Crystal; Space group; Case; Theory; Remark; Result
(101)-oriented alpha-cristobalite SiO2 with 4.9 Q3 Si-OH surface sites per nm²; -; "band of the rock of CH3 bonded to C (mixed with the skeletal bend at O bonded to two Al and C; skeletal bend at Al bonded to C and three O; the 5th highest in wavenumber of 5 such; 3 modes per cell) at the reacting site after the step O-SiMe3* + [AlMe2(OiPr)]2 → O-Al2Me3(OiPr)2* + SiMe4 (earlier: SiMe3(NMe2) binds at O-H and loses NMe2 as HNMe2), 1.6 nm² supercell"; rev-vdW-DF2; "not checked against measurements; the product may have lower forms; less sure, as it couples to atoms that were held"; absolute IR intensity A per cell (E-field perpendicular to the surface) 14 km/mol
β-Ga2O3; C2/m; Li at an interstitial site adjacent to N on the O site, charge +1, spin 1/2, on the O site with 3 Ga at a mean 1.87 Å, about C1 symmetry, nucleus: Ga with 3 O at 1.84 to 1.87 Å and 1 N at 1.89 Å, 1.89 Å from the atom with the most spin; DFT-HSE06; -; "nuclear quadrupole coupling constant (NQCC) of gallium-69 15.3 MHz; quadrupolar asymmetry parameter ηQ 0.46; spin-up minus spin-down electron count in the atom's Voronoi cell -0.001 electrons; site-projected net spin of s character (PAW sphere) -0.007 electrons; PAW-sphere p spin population of the atom -0.010 electrons; d-projected spin magnetization within the atom's PAW sphere 0.009 electrons"
MgZnO2; Pmc2_1; Re on the Zn site, ordered alloy; DD-RSH-CAM; -; "nearest-neighbor Re-O distance (charge state +4) 1.74 Å; magnitude of the Re displacement from its lattice site for defect charge +4 0.26 Å; nearest-neighbor Re-O distance (charge state +3) 1.83 Å; magnitude of the Re displacement from its lattice site for defect charge +3 0.29 Å; nearest-neighbor Re-O distance (charge state +2) 1.86 Å; magnitude of the Re displacement from its lattice site for defect charge +2 0.34 Å"
diamond cubic Si; Fd-3m; Au on Si's site next to Ge on Si's site, net spin 3 μB at charge 0 and 2 μB at charge -1, in a metastable form at charge -1; DFT-r2SCAN; "the spin is unsure; the pair isn't bound at some charges; such energies were too low in their lab check"; "vertical emission energy for radiative electron capture at charge state 0 0.14 eV; Franck-Condon photoionization energy for electron release from charge -1 0.34 eV; vertical luminescence energy for valence-band hole capture, initial defect charge -1 0.43 eV; vertical photoionisation energy for hole release from charge state 0 0.63 eV"
transition state for the gas-phase protolysis reaction WCl6 + CH3SH → W(CH3S)Cl5 + HCl; -; singlet PES; ωB97X-V; -; "bond-forming H···Cl distance 1.46 Å; Mayer bond order of the developing hydrogen–chlorine bond 0.57"
gaseous MnCp(CO)(PH3); -; name: carbonyl(cyclopentadienyl)(phosphine)manganese; ωB97M-V//ωB97X-D3(BJ); -; "Mn 3d component of the MO hosting the attached electron after geometry relaxation of the anion 65 %; C 2p component of the MO hosting the attached electron after geometry relaxation of the anion 12 %; H 1s component of the MO hosting the attached electron after geometry relaxation of the anion 10 %; P 3p component of the MO hosting the attached electron after geometry relaxation of the anion 6 %; proportion of the additional electron's orbital in the relaxed negative ion not described by the free atoms' occupied shells 5 %; r.m.s. radius of the attached electron's orbital in the geometry-optimised anion 1.6 Å"
fluorine substituting for oxygen in amorphous indium zinc oxide with In:Zn = 1:5; -; at an O site with original Zn–O bond lengths of 1.93, 1.99, 2.04 and 2.07 Å; DFT-HSE06; "a learned potential made the glass; not checked against measurements; one site in one model"; Fermi level, counted upwards from the conduction band minimum, at which the ion takes two electrons and parts into a neutral O vacancy and a distant ion (charge +1) 1.44 eV
Ni3Si; Pm-3m; S trapped at a vacancy of Si; r2SCAN+rVV10 on rescaled r2SCAN geometries; "not checked against measurements; the small cell strains the interstitial, raising its energy"; "log₁₀(N_vac/N_host) for a trapped S fraction of 0.5 at T = 100 °C -78.1; log₁₀(N_vac/N_host) for a trapped S fraction of 0.5 at T = 400 °C -43.7; log₁₀(N_vac/N_host) for a trapped S fraction of 0.5 at T = 800 °C -27.8"